Calculated properties

According to DFT (r2SCAN), the point defect Mn_{Al} in Al7BN8 [Cm, monoclinic] (an ordered alloy, on the 4b site with 4 N neighbours at a mean 1.90 Å) has a d_min(Mn–N), q = +3 of 1.70 Å, a manganese displacement from the lattice site in the +3 charge state of 0.12 Å, a d_min(Mn–N), q = +2 of 1.73 Å, a manganese displacement from the lattice site in the +2 charge state of 0.14 Å, a d_min(Mn–N), q = +1 of 1.79 Å and a manganese displacement from the lattice site in the +1 charge state of 0.12 Å.